Calculated properties

[r²SCAN] Sn at the Σ3 (112)[1-10] symmetric tilt grain boundary in fcc Rh, one solute atom per 0.71 nm² (remark: not checked against measurements): energy change on moving the solute from a substitutional site in bulk Rh to its most stable site on either fracture surface = -1.68 eV